{"formula": "SrCo2Al5", "sg": "Immm", "xc": "r2SCAN", "resistivity times mean free path along worst axis [×10⁻¹⁶ Ω m²]": 31.0}
{"formula": "Na2UTiTe4", "sg": "P2/m", "xc": "HSE06", "calculated least direct gap [eV]": 0.77}
{"formula": "ScHfIr4Si2", "sg": "Amm2", "xc": "r2SCAN", "states at the Fermi level [per eV per atom]": 0.54}
{"formula": "CsVCl3", "sg": "P63/mmc", "xc": "r2SCAN+U+rVV10", "mean Bader basin volume (Cs) [Å³]": 36.0, "mean Bader basin volume (V) [Å³]": 10.9, "mean Bader basin volume (Cl) [Å³]": 29.0}
{"formula": "CrPaF6", "sg": "I4/mmm", "xc": "r2SCAN+U shifted to the HSE06 gap", "onset of direct absorption at 1 per μm [eV]": 3.84, "calculated onset above band gap [eV]": 0.45, "onset of direct absorption at 10 per μm [eV]": 4.30, "direct absorption at 589 nm [per μm]": 0.00, "efficiency of an ideal solar cell 0.5 μm thick by direct absorption [%]": 0.3}
{"formula": "Ba2AuGa3Ge4", "sg": "P-4m2", "xc": "r2SCAN", "resistivity times mean free path along worst axis [×10⁻¹⁶ Ω m²]": 106}
{"formula": "AsF5", "sg": "P63/mmc", "xc": "r2SCAN+rVV10", "mean Bader basin volume (As) [Å³]": 6.1, "mean Bader basin volume (F) [Å³]": 15.1}
{"formula": "Sr2CuAl7", "sg": "P-4m2", "xc": "r2SCAN", "reflectance (450 nm) [%]": 62, "reflectance (550 nm) [%]": 59, "reflectance (633 nm) [%]": 60, "reflectance (650 nm) [%]": 59}
{"formula": "YAgIn6", "sg": "Cmmm", "xc": "r2SCAN", "states at the Fermi level [per eV per atom]": 0.49}
{"formula": "Ba2Y2Ge4O13", "sg": "C2/c", "xc": "HSE06", "calculated band gap [eV]": 5.50}
{"formula": "YMn2Ge2", "sg": "I4/mmm", "xc": "r2SCAN", "shear modulus [GPa]": 51.3, "Young's modulus [GPa]": 128, "Poisson ratio": 0.25, "density [g/cm³]": 6.31, "hydrostatic bulk modulus [GPa]": 84.7, "universal anisotropy index": 0.01, "experiment": "density = 6.63 g/cm³ (ThCr2Si2 type, powder, 293 K, from lattice constants, neutron diffraction)"}
{"formula": "Na3Mg2WO6", "sg": "C2/m", "xc": "r2SCAN+U", "distance to the next valence band of its spin [eV]": 2.22}